First-principles data

1. Al(acac)* → Al* + acac* on the Mo(111) surface, acac: acetylacetonate: optB88-vdW//rev-vdW-DF2 (remark: the same calculation in rev-vdW-DF2 missed its lab check; DFT didn't follow the whole path) reaction barrier measured from the adsorbed reactant 0.81 eV
2. conversion of the ring species cyclo[C(CC)CCC(CH)CHCH]* to cyclo[C(C)CCC(CC)CHCH]* with release of H* onto Ru(101̄5): rev-vdW-DF2 (remark: this method missed its lab check) reaction barrier measured from the adsorbed reactant 0.84 eV